{"formula": "Ti2SnSe6", "sg": "P-31m", "case": "at 2 GPa", "xc": "r2SCAN+D3(BJ)", "(V − V_0)/V_0 [%]": -5.013}
{"formula": "Ti3TaTl2C2", "sg": "P3m1", "case": "at 6 GPa", "xc": "r2SCAN", "(V − V_0)/V_0 [%]": -3.711}
{"formula": "FePd2Ni5", "sg": "I4/mmm", "case": "at 3 GPa", "xc": "PBEsol", "(V − V_0)/V_0 [%]": -1.337}
{"formula": "Ca2Rh3Pt", "sg": "R-3m", "case": "at 5 GPa", "xc": "r2SCAN", "(V − V_0)/V_0 [%]": -3.229}
{"formula": "Cu7S5SeTe", "sg": "R3m", "case": "at 12 GPa", "xc": "r2SCAN", "(V − V_0)/V_0 [%]": -11.01}
{"formula": "Ti3Au2In", "sg": "P4/mmm", "case": "at 8 GPa", "xc": "PBEsol", "(V − V_0)/V_0 [%]": -5.020}
{"formula": "SrAuAs", "sg": "P-6m2", "case": "at 2 GPa", "xc": "r2SCAN", "(V − V_0)/V_0 [%]": -3.125}
{"formula": "CsZnCdBO3Cl2", "sg": "R3", "case": "at 1 GPa", "xc": "HSE06", "(V − V_0)/V_0 [%]": -3.672}
{"formula": "Zr2S", "sg": "P6_3/mmc", "case": "at 10 GPa", "xc": "r2SCAN", "(V − V_0)/V_0 [%]": -6.819}
{"formula": "SrZrTeO6", "sg": "P312", "case": "at 3 GPa", "xc": "HSE06", "(V − V_0)/V_0 [%]": -3.291}
{"formula": "Mn4GaC2As", "sg": "P-6m2", "case": "at 4.5 GPa", "xc": "r2SCAN", "(V − V_0)/V_0 [%]": -3.234}